First-principles data

C46H44N6S2 (P-1, No. 2)
functional: r2SCAN+D3(BJ)
G_VRH: 3.55 GPa
VRH-averaged elastic modulus E: 9.70 GPa
ν_VRH: 0.365